When SnO2 (P42/mnm) with Nb on 2.08% of the Sn sites (5.7×10²⁰ cm⁻³) (periodic array of neutral dopants, at the undoped r2SCAN lattice, no spin-orbit coupling) is calculated with LAK on r²SCAN geometries (remark: not checked against measurements; dopant states pin the Fermi level, so the carrier count is an estimate), the mean energy of the third-lowest Nb d level in the conduction band (above the valence band edge) is 3.84 eV, the bottom of the third-lowest Nb d level in the conduction band (above the valence band edge) is 3.68 eV, the top of the third-lowest Nb d level in the conduction band (above the valence band edge) is 3.92 eV, the filling of the third-lowest Nb d level in the conduction band is 0.0 % and the share on Nb of the third-lowest Nb d level in the conduction band is 69 %.